Q: What does r2SCAN meta-GGA give for MgZn4S3Se2 in R3m (+2.4% uniaxial strain along [1-100])?
A: The strain energy is 3.125 meV atom⁻¹ and the longitudinal stress in uniaxial tension (+) or compression (−) is 1.964 GPa.

Task: estimate the PET-OMAD-S (machine-learned potential) result for ordered Mg0.5Zn0.5O in Cmmm (+1.5% biaxial strain in the (001) plane, other dimensions held).
Answer: strain energy 3.879 meV atom⁻¹ and avg. in-plane stress (+ = tension) 3.275 GPa

Task: estimate the r2SCAN meta-GGA result for scheelite scandium vanadate (+1.5% biaxial strain in the (001) plane).
Answer: strain energy 4.893 meV atom⁻¹ and avg. in-plane stress (+ = tension) 4.864 GPa

Task: estimate the DFT (PBEsol) result for ordered In0.2Ga0.8Sb in R3m (-1.2% biaxial strain in the (0001) plane).
Answer: strain energy 2.950 meV atom⁻¹ and avg. in-plane stress (+ = tension) -1.351 GPa

Task: estimate the Tersoff (force field) result for ordered Ge0.25Si0.75 in Cc (-1.5% uniaxial strain along [100]).
Answer: strain energy 1.409 meV atom⁻¹ and longitudinal stress in uniaxial tension (+) or compression (−) -1.591 GPa

Task: estimate the Stillinger-Weber (force field) result for CdHg2Zn2Se5 in I-4m2 (+2% biaxial strain in the (001) plane, other dimensions held).
Answer: strain energy 8.272 meV atom⁻¹ and avg. in-plane stress (+ = tension) 2.487 GPa

Q: What does r²SCAN+D3(BJ) give for Sb2Se2Te in R-3m (-1% uniaxial strain along [11-20])?
A: The strain energy is 0.583 meV atom⁻¹ and the longitudinal stress in uniaxial tension (+) or compression (−) is -0.648 GPa.

Q: What does DFT (PBEsol) give for 2-MnP4 in P-1 (-2% biaxial strain in the (010) plane)?
A: The strain energy is 15.52 meV atom⁻¹ and the avg. in-plane stress (+ = tension) is -9.125 GPa.

Task: estimate the rVV10 result for rhombohedral graphite (carbon) in R-3m (-1% uniaxial strain along [11-20]).
Answer: strain energy 2.859 meV atom⁻¹ and longitudinal stress in uniaxial tension (+) or compression (−) -10.35 GPa

Q: What does r2SCAN meta-GGA give for ordered MgSe0.5Te0.5 in I-42d (+1.5% biaxial strain in the (100) plane)?
A: The strain energy is 1.689 meV atom⁻¹ and the avg. in-plane stress (+ = tension) is 0.602 GPa.

Task: estimate the r²SCAN+rVV10 result for SrCaGe2Se4 in P2/m (-1.2% biaxial strain in the (001) plane).
Answer: strain energy 2.044 meV atom⁻¹ and avg. in-plane stress (+ = tension) -1.093 GPa

Task: estimate the DFT (PBEsol) result for Cu2SiS3 in Cmc21 (+2.25% biaxial strain in the (010) plane, other dimensions held).
Answer: strain energy 11.27 meV atom⁻¹ and avg. in-plane stress (+ = tension) 4.470 GPa

Q: What does r²SCAN+D3(BJ) give for Bi4As2Se3 in P-3m1 (-1% uniaxial strain along [1-100])?
A: The strain energy is 0.716 meV atom⁻¹ and the longitudinal stress in uniaxial tension (+) or compression (−) is -0.801 GPa.

Task: estimate the r²SCAN+D3(BJ) result for Li2H6PtO6 in P-3 (-2.25% biaxial strain in the (0001) plane, other dimensions held).
Answer: strain energy 3.473 meV atom⁻¹ and avg. in-plane stress (+ = tension) -3.638 GPa

Q: What does r²SCAN+D3(BJ) give for InGa3Te2S2 in P3m1 (+1.12% shear strain between [1-100] and [11-20])?
A: The strain energy is 0.317 meV atom⁻¹ and the shearing stress (τ) is 0.337 GPa.

Task: estimate the r²SCAN+SOC result for IrPtSn4 in P4/mmm (-1.6% biaxial strain in the (001) plane).
Answer: strain energy 5.556 meV atom⁻¹ and avg. in-plane stress (+ = tension) -2.786 GPa

Q: What does DFT (PBEsol) give for Na2CaGeCl6 in R3 (-1.5% biaxial strain in the (0001) plane)?
A: The strain energy is 1.314 meV atom⁻¹ and the avg. in-plane stress (+ = tension) is -0.556 GPa.

Q: What does DFT-LDA give for ZrSe2 in R-3m (-0.75% biaxial strain in the (0001) plane)?
A: The strain energy is 0.998 meV atom⁻¹ and the avg. in-plane stress (+ = tension) is -0.949 GPa.

Task: estimate the PET-OMat-S (machine-learned potential) result for Sr4CdHgAs4 in Cm (+0.5% biaxial strain in the (001) plane).
Answer: strain energy 0.376 meV atom⁻¹ and avg. in-plane stress (+ = tension) 0.395 GPa

Q: What does r2SCAN meta-GGA give for ordered Sn0.75Ge0.25O2 in P-4m2 (-1% biaxial strain in the (110) plane)?
A: The strain energy is 1.697 meV atom⁻¹ and the avg. in-plane stress (+ = tension) is -2.127 GPa.

Task: estimate the vdW-DF2 result for ordered Rb0.5Li0.5Br in Immm (-0.75% uniaxial strain along [100]).
Answer: strain energy 0.154 meV atom⁻¹ and longitudinal stress in uniaxial tension (+) or compression (−) -0.178 GPa

Task: estimate the r²SCAN+SOC result for B5Bi2As2Sb in R3m (+1% biaxial strain in the (0001) plane).
Answer: strain energy 2.740 meV atom⁻¹ and avg. in-plane stress (+ = tension) 2.490 GPa

Task: estimate the r2SCAN meta-GGA result for B2PAs in P-4m2 (+0.75% biaxial strain in the (100) plane).
Answer: strain energy 1.786 meV atom⁻¹ and avg. in-plane stress (+ = tension) 2.979 GPa

Task: estimate the r²SCAN+D4 result for InGa2AlAs4 in Amm2 (-3% uniaxial strain along [100], other dimensions held).
Answer: strain energy 9.342 meV atom⁻¹ and longitudinal stress in uniaxial tension (+) or compression (−) -4.287 GPa